crystal & system & theory & remark & vertical IE [eV] & adiabatic ionization energy [eV] & electron affinity (vertical) [eV] & adiabatic electron affinity (AEA) [eV] & negative-ion vertical detachment energy [eV] \\
\hline
gaseous SbOCl3 & name: trichlorooxoantimony & r2SCAN-D4//ωB97X-D3(BJ) & not checked against measurements & 10.77 & 10.17 & 1.92 & 3.21 & 4.16 \\